Mg5Zn2S7 (Immm, No. 71) / r2SCAN / V/N 17.2 Å³ per atom
Rh3Co7 (P3m1, No. 156), +1% (0001) biaxial strain / PBEsol / cell parameter a 2.590 angstrom / unit-cell parameter c 20.11 angstrom / D_calc 10.25 g/cc / average distance from each atom to its closest neighbor 2.471 angstrom / shortest bond length from Rh to its first coordination sphere 2.542 angstrom / first-shell Rh bond distance (max.) 2.701 angstrom
HfWO5 (Amm2, No. 38), fixed TiWO5 cell / PBEsol (remark: doubtful) / electronic DOS in a window of about ±0.2 eV centered on the Fermi energy 0.079 states/eV per atom
Cs2LiBiBr6 (Fm-3m, No. 225), uniaxially strained by -0.5% along [111] / PBE0@PBE / theoretical minimum vertical band gap 4.819 eV
NiCd3 (Pm-3m, No. 221) / PBEsol / bulk modulus 99 GPa
NbVO5 (Cm, No. 8), -3.6% biaxial strain in (001), no Poisson relaxation / HSE06+D3(BJ)-ATM / theoretical minimum vertical band gap 3.580 eV
TaTiSi2 (Cmmm) / LAK / electronic DOS in a window of about ±0.2 eV centered on the Fermi energy 0.475 states/eV per atom / ⟨v_F⟩ 5.027 10⁵ m/s
HgMnSSe (P3m1, No. 156) / MACE-MPA-0 (machine-learned potential) (remark: not the ground state) / bulk modulus 44 GPa
Mn2SiMoO7 (Cm, No. 8) / PBEsol / net spin moment 0.91 μB/atom
alpha-GeTe (R3m) / AM05 (remark: without LO-TO splitting) / highest-frequency Γ mode without LO–TO splitting 128 cm-1 [measured: highest zone-centre phonon 122 cm⁻¹ (rhombohedral, A1 mode, Raman)]
InBCO, ultrathin sheet / PBEsol (remark: doubtful) / CBM depth below vacuum 6.56 eV
RhCo (P3m1, No. 156), P3m1-ordered, unlike-pair fraction 38% / MACE-MPA-0 (machine-learned potential) / V/N 12.9 Å³ per atom